| compound | case | method | remark | dopant scattering potential for electrons (rms matrix element times cell volume, between states 1.14 Å⁻¹ apart and 0.02 eV from the band edge) [eV Å³] |
|---|---|---|---|---|
| 2H-MoS2 (P63/mmc) with Re on 12.5% of the Mo sites (2.3×10²¹ cm⁻³) | bulk layered crystal, periodic array of neutral dopants, at the undoped r2SCAN+rVV10 lattice, no spin-orbit coupling | HSE06 on r2SCAN+rVV10 geometries | not checked against measurements | 24 |